CdCoS2 (R-3m) by DFT-HSE06 => calculated minimum direct band gap 1.49 eV, calculated band gap with SOC 1.49 eV
NiSc6S6 (R-3) by DFT-r2SCAN => modulus of rigidity (G) 52 GPa, Young's modulus 127 GPa
Hf4Nb6CdSn4C8 (P2/m) by DFT-r2SCAN => V/N 15.5 Å³ per atom
chalcocyanite (CuSO4), (011) slab by r2SCAN+rVV10 => ionisation energy I at the semilocal level 7.57 eV, electron affinity χ from a semilocal functional 6.45 eV
PbTcO3 (Cmc2_1) by DFT-r2SCAN => density 8.51 g cm⁻³, E_coh 4.99 eV atom⁻¹
Ba4Pb2Ga3Ta3O18 (Imm2) by DFT-HSE06 => calculated E_gap 5.34 eV
Zn2AuInSe4 (I-42m) by DFT-HSE06 => magnetization M 0.00 μB per atom
RbSc3Te5 (C2/m) by r2SCAN+rVV10 => V/N 32.2 Å³ per atom
Mg2PdAg (Fm-3m) by DFT-r2SCAN => bulk modulus B_0 87 GPa
quadruple perovskite YCu3Fe4O12 (Im-3) by r2SCAN+U => magnetization M 0.00 μB per atom
Ti5CN4 (R-3m) by DFT-r2SCAN => magnetization M 0.00 μB per atom
La2Ga2Sb (R-3m) by DFT-r2SCAN => ΔH_f -1.06 eV atom⁻¹